Computed values

Calculations on CuGaI4 (#82) with r²SCAN+rVV10 yield a heat of formation of -0.45 eV per atom. With r2SCAN meta-GGA, we obtain for PdH (Fm-3m) a heat of formation of -0.06 eV per atom. With HSE06+D3, we obtain for AlSiAsSe (P-3m1) a heat of formation of -0.43 eV per atom. With r²SCAN+rVV10, we obtain for Ac4Rh3P (#221) a heat of formation of -0.81 eV per atom.